Simulation summary

* Sr2Pd4Sn3 (Cmce): r2SCAN mean Bader atomic volume of strontium 18.5 Å3, mean Bader atomic volume of palladium 22.7 Å3, mean Bader atomic volume of tin 23.3 Å3
* Sc$_3$PbB (No. 221): r2SCAN mean Bader atomic volume of scandium 12.3 Å3, mean Bader atomic volume of lead 43.1 Å3, mean Bader atomic volume of boron 21.8 Å3
* ScAuGa (No. 189): r2SCAN mean Bader atomic volume of scandium 11.1 Å3, mean Bader atomic volume of gold 26.2 Å3, mean Bader atomic volume of gallium 17.3 Å3
* C$_{12}$H$_{18}$Br$_4$ (No. 9): r²SCAN+rVV10 mean Bader atomic volume of carbon 8.4 Å3, mean Bader atomic volume of hydrogen 6.4 Å3, mean Bader atomic volume of bromine 35.6 Å3
* YNiGa3Ge (I4mm): r2SCAN mean Bader atomic volume of yttrium 15.3 Å3, mean Bader atomic volume of nickel 14.9 Å3, mean Bader atomic volume of gallium 17.2 Å3, mean Bader atomic volume of germanium 22.3 Å3
* C$_{14}$H$_{18}$O$_6$ (No. 2): r²SCAN+rVV10 mean Bader atomic volume of carbon 8.3 Å3, mean Bader atomic volume of hydrogen 5.7 Å3, mean Bader atomic volume of oxygen 15.3 Å3
* ScZrRu (No. 46): r2SCAN mean Bader atomic volume of scandium 12.5 Å3, mean Bader atomic volume of zirconium 19.8 Å3, mean Bader atomic volume of ruthenium 27.6 Å3
* CaIr5P2 (Immm): r2SCAN mean Bader atomic volume of calcium 12.1 Å3, mean Bader atomic volume of iridium 17.5 Å3, mean Bader atomic volume of phosphorus 12.1 Å3
* ScMgPt2 (Cmmm): r2SCAN mean Bader atomic volume of scandium 9.8 Å3, mean Bader atomic volume of magnesium 5.3 Å3, mean Bader atomic volume of platinum 25.7 Å3
* YMg$_9$Pd$_3$ (No. 12): r2SCAN mean Bader atomic volume of yttrium 20.4 Å3, mean Bader atomic volume of magnesium 10.2 Å3, mean Bader atomic volume of palladium 48.9 Å3
* GdPuBr$_6$ (No. 5): r²SCAN+rVV10 mean Bader atomic volume of gadolinium 16.9 Å3, mean Bader atomic volume of plutonium 21.2 Å3, mean Bader atomic volume of bromine 40.6 Å3
* In$_2$Sb$_3$ (No. 166): r²SCAN+rVV10 mean Bader atomic volume of indium 24.2 Å3, mean Bader atomic volume of antimony 31.7 Å3